Calculated properties

the aqueous cleavage of the Si-N bond of Si(NHSiH3)(OH)2-NHSiH3 (a cluster model of silicon nitride) by F⁻ with NH4⁺, 3 further explicit waters, etchant at 1 mol/L, its parts already together, associative path by ωB97M-V/SMD//B3LYP-D4 (remark: this method missed its lab check) → electronic energy of the product complex relative to the separated reactants -68.8 kJ/mol
InAlP2 (P-4m2), Ta on In's site by G0W0 from r²SCAN + r²SCAN relaxation energies (remark: spin-orbit coupling matters here, and is left out; less sure for a partly filled d or f shell; not converged with the cell's size; not checked against measurements) → transition level above valence band (+2/+1) 0.68 eV
F_O defect in a-In-Ga-Zn-O with a cation ratio of In:Ga:Zn = 1:3:2, site: O, original bonds: O–Ga 1.85 Å, O–Ga 1.87 Å, O–Ga 1.89 Å by HISS (remark: a learned potential made the glass; not checked against measurements; one site in one model) → Fermi level, counted upwards from the conduction band minimum, at which the ion takes two electrons and parts into a neutral O vacancy and a distant ion (charge +1) -0.13 eV
cubic Ru (Fm3̄m), uniaxial strain ⊥ (110), zero transverse strain by DFT (r2SCAN) → longitudinal modulus (at small strain) 630 GPa
Si₃N₄(0001) (β phase, NH₂: 6.0 nm⁻², NH: 6.0 nm⁻²), N atom (in Cl4H3N2Si2; bonded to 2 H and N; donating an H bond to N) of the adsorbed product of the step N-Si(SiCl3)Cl2* + N2H4 → N-Si(SiCl3)Cl(NHNH2)* + HCl (earlier: Si2Cl6 binds at N-H and loses Cl as HCl; SiCl3 = trichlorosilyl), adsorbate coverage of 0.67 per nm² by PBEsol ΔSCF on r²SCAN+rVV10 geometries (remark: its lab check passed, but had no case like this; the product may have lower forms) → core-level N 1s binding energy (from the vacuum level of the adsorbate-free surface, calibrated to one measured line) 404.27 eV, core-level N 1s binding-energy shift (relative to the substrate's own line) 3.72 eV
SiH₂Cl₂(ads) → SiHCl₂(ads) + H(ads) on C54 TiSi₂(111) (Si termination, CH₃CH(CH₃)O precoverage 4.4 nm⁻²), supercell area of 1.36 nm² by rev-vdW-DF2 (remark: the layer has a lower arrangement that the search missed; the surface itself rearranges; counts from the reactant's rearranged layer; the top may be too high, as its layer is in a higher form than the reactant's; the search may have missed a lower arrangement of the layer; getting through the layer probably has a higher barrier) → Si-H distance in the transition state (breaking bond) 1.91 Å, magnitude of the transition state's imaginary frequency (rigid slab) 272 cm-1, net Bader charge on the adsorbate in the transition state -0.91 e, zero-point correction to the forward barrier -0.10 eV
clean Ge(111)-(2×2) adatom reconstruction, reaction GeH3Cl(g) → GeH3* + Cl* (dissociative adsorption; GeH3 goes to the Ge rest atom and Cl to the Ge adatom) at an adatom and the nearest rest atom (bare Ge and bare Ge), 1.66 nm² supercell by r²SCAN+rVV10 → length of the new Ge-Ge bond in the product 2.42 Å, length of the new Cl-Ge bond in the product 2.20 Å
(Mg, W)-codoped w-AlN with Mg on 6.25% and W on 2.08% of cation sites, stress-free, one Al₄₄Mg₃WN₄₈ SQS, homogeneous ferroelectric reversal along the path through the layered-hexagonal nonpolar reference by DFT (r2SCAN) (remark: not checked against measurements) → switching barrier 187.5 meV per formula unit, energy of the reversed state relative to the start, with the dopants left in place -5.1 meV per formula unit, spontaneous polarization (half the charge switched along c) 131.6 μC/cm²
cubic CdTe (cadmium telluride) (F4̄3m), uniaxial strain ⊥ (100), zero transverse strain by DFT (r2SCAN) → distance between the Cd-Te neighbours that the load stretches most (at 15% tensile strain) 2.986 Å, distance between the Cd-Te neighbours that the load stretches most (at 18% tensile strain) 3.018 Å, distance between the Cd-Te neighbours that the load stretches most (at 21% tensile strain) 3.049 Å, distance between the Cd-Te neighbours that the load stretches most (at 24% tensile strain) 3.082 Å
C at the Rh/β-Si₃N₄ coincidence phase boundary, (111) plane of Rh against (0001) plane of β-Si₃N₄, area per solute 1.56 nm², supercell with 25:3 surface cells, rotation angle 30°, in-plane strains in Si₃N₄ of 2% and 2% by RPBE (remark: the same calculation in r2SCAN missed its lab check; an idealized interface, with no sites tried inside the Si3N4; the fracture surfaces are metastable; includes a transfer of charge that parted faces wouldn't have) → Rice-Wang change in the work of separation per solute atom (negative if embrittling) (solute on the Si3N4 fracture surface) 1.13 eV
C-type O₃Y₂, In in an interstitial position (Inᵢ), in the most stable geometry along its diffusion pathway by DFT (r2SCAN) (remark: not checked against measurements) → relaxation volume (charge +3, Fermi level at the valence band top) 11.4 Å³, relaxation volume (charge +3, Fermi level at the conduction band bottom) 24.5 Å³
Si₀.₅Ge₀.₅(100) slab with one Si-bound OH and one Ge-bound H per dimer, alternating between the two sides of the row, surface Ge atom (bonded to H, Si and Ge, and to N of the adsorbate; 1.6 Å below the adsorbate-free surface's top heavy atom) beside reacted NF3 (split into F2N (on Ge) and F (on Si)), adsorbate coverage of 0.82 per nm² by r²SCAN+rVV10 (remark: one random arrangement of the alloy; other products may be lower) → bond length Ge-H 1.55 Å, bond length Ge-Si 2.39 Å, bond length Ge-Ge 2.43 Å, bond length Ge-N (to the adsorbate) 2.00 Å
N on O's site near the interface of amorphous SiO2 on amorphous InGaZnO4, 6.5 Å into the amorphous InGaZnO4 from interface 1, at a site bonded to 1 Ga + 1 In + 1 Zn by hybrid DFT (HSE06) (remark: one site in one model; a metastable level; the glass itself may hold the carrier; this method missed its lab check; includes rebonding) → vertical level above valence band of amorphous InGaZnO4 (charge 0 to -1) 3.40 eV, relaxation energy after the vertical transition (charge 0 to -1) 1.62 eV, vertical level above valence band of amorphous InGaZnO4 (charge -1 to 0) 0.39 eV, relaxation energy after the vertical transition (charge -1 to 0) 1.40 eV, mass-weighted displacement ΔQ between the charge states (0/-1) 10.0 amu^½ Å
InN (indium nitride), Zr on the In site (Zr_In), q = +1, n_def = 1 × 10²⁰ cm⁻³, no scattering by free carriers by r²SCAN + T-matrix and Boltzmann transport (remark: this method missed its lab check on dopants that give free carriers; the defect's scattering is probably a little low) → mean phonon-defect scattering rate from the force-constant change alone (0.5 THz) 0.0052 ns⁻¹, mean phonon-defect scattering rate from the force-constant change alone (1 THz) 0.078 ns⁻¹, mean phonon-defect scattering rate from the force-constant change alone (1.5 THz) 0.38 ns⁻¹, mean phonon-defect scattering rate from the force-constant change alone (2 THz) 1.1 ns⁻¹, mean phonon-defect scattering rate from the force-constant change alone (3 THz) 7.2 ns⁻¹, mean phonon-defect scattering rate from the force-constant change alone (4 THz) 20 ns⁻¹
reaction AlCl₂* + CuI* → AlCl₂I* + Cu* on Al/Cu-terminated η2-CuAl(001) (axes b < c < a) by rev-vdW-DF2 (remark: the saddle is only one stage's, and another may be higher; DFT didn't follow the whole path) → Cu-I distance in the transition state (breaking bond) 3.75 Å, Al-I distance in the transition state (forming bond) 2.69 Å, magnitude of the transition state's imaginary frequency (rigid slab) 28 cm-1, net Bader charge on the adsorbate in the transition state -1.57 e, zero-point correction to the forward barrier 0.00 eV
amorphous In-Ga oxide (In:Ga = 3:1), O atom (bonded to 3 In and 1 Ga; 3.06 Å from the defect) at interstitial H (charge +1; as a hydroxyl; nearest metals Ga at 2.4 Å, In at 2.6 Å, In at 2.7 Å, In at 3.4 Å and In at 3.6 Å) by LAK on r²SCAN geometries (remark: such values missed their lab check; a learned potential made the glass) → quadrupole coupling C_Q of ¹⁷O 2.41 MHz
amorphous In-Zn oxide (In:Zn = 1:2), In atom (bonded to 4 O and 1 H; to 5 O without the defect; 1.95 Å from the defect) at an O vacancy holding one H (charge +1; as H on metal; the missing O was bonded to 2 In and 2 Zn; nearest metals Zn at 1.9 Å, In at 2.1 Å, In at 2.2 Å, Zn at 2.7 Å and Zn at 3.4 Å) by LAK on r²SCAN geometries (remark: such values missed their lab check, which had only other elements; a learned potential made the glass; includes a lasting rearrangement of the glass) → quadrupole coupling C_Q of ¹¹⁵In 248 MHz
orthorhombic HfO₂ (hafnium oxide) (Pca2₁), polar orthorhombic structure with a > c > b, (110) plane sheared in the [001] direction, all other stresses relaxed to zero by DFT (r2SCAN) (remark: not checked against measurements; the functionals may not fail in the same way) → engineering shear strain at the peak stress 8.8 %
GaN (gallium nitride), Be in an interstitial position adjacent to B on the Ga site (Beᵢ–B_Ga), charge 0, atom: Be with 2 N at 1.64 to 1.66 Å, 1 B at 2.00 Å and 1 Ga at 2.09 Å, part of the defect by PBEsol ΔSCF on r²SCAN geometries (remark: such values missed their lab check, which had only other elements) → core-level Be 1s binding-energy shift (relative to Be on Ga's site at charge -1) 0.00 eV
(Si, Ti)-codoped t-HfO₂ (P42/nmc) with dopants on 6.25% and 6.25% of cation sites, respectively, σ = 0, single SQS configuration, Hf₂₈Si₂Ti₂O₆₄ by r²SCAN+rVV10 (remark: the tetragonal cell is distorted, and is tetragonal only on average) → effective coordination number of O 2.9, mean bond length of O 2.052 Å
a-Al₃O₃N, reaction Al-O + NH3 → Al-NH2 + H-O of one molecule with one Al-O bond, cleavage of one typical 1.77 Å bond between the attacked Al (bonded to 3 O, 1 N) and O (bonded to 3 Al, at 112° and 114° to the cleaved bond) by r²SCAN+rVV10 (remark: barely checked against measurements; a learned potential made the glass; other bonds change too; probably about 0.2 eV too low, to judge by coupled cluster on molecules; the search is unsure in glasses with a metal; includes the molecule's move from another atom, where it may react more easily; the attacked bond doesn't fully break; a higher saddle may lie on the way) → activation barrier (from the molecule's lowest state beside the bond) 2.47 eV
clean silicon (001) 2×1 surface under an equibiaxial in-plane strain of +3.0%, neutral Te atom on Si's site, 2.51 nm² supercell by r²SCAN+rVV10 (remark: this method missed its lab check; its electronic state is in doubt) → segregation energy from the ninth atomic layer to the third atomic layer (between the dimer rows) (negative if favourable) -0.78 eV, segregation energy from the ninth atomic layer to the fourth atomic layer (between the dimer rows) (negative if favourable) -0.69 eV, segregation energy from the ninth atomic layer to the sixth atomic layer (negative if favourable) -0.39 eV
N dangling bond (backed by two Si) near the interface of Si₂N₂O on Si(001), 3.2 Å into the amorphous Si2N2O from interface 2, total charge 0, reaction: N• + H2 → N-H + H by RPBE + transition-state theory with a kT/h prefactor (remark: one path at one site in one model; only one step of a longer route, starting from an intermediate; not checked against measurements) → log10 of the zero-point-corrected reverse rate per second (at 125 °C) 8.6, log10 of the zero-point-corrected reverse rate per second (at 400 °C) 10.6
amorphous 2:3:1 indium-gallium-zinc oxide, O atom (bonded to 1 In, 1 Ga and 1 Zn; 3.55 Å from the defect) at interstitial H (charge -1; as H on metal; nearest metals Zn at 1.7 Å, Zn at 2.0 Å, In at 2.4 Å, In at 2.8 Å and Ga at 3.6 Å) by HSE06 on r²SCAN geometries (remark: such values missed their lab check; a learned potential made the glass; usually not the lowest form at this charge; includes a lasting rearrangement of the glass) → quadrupole coupling C_Q of ¹⁷O 4.73 MHz